Q: What does GGA-PBEsol give for the V_{Hf}^0 defect (site 1 of 2) in rhombohedral Al4Hf3C6 (R-3m, rhombohedral) (52-atom supercell, elemental reference states)?
A: The formation energy is 9.0 eV.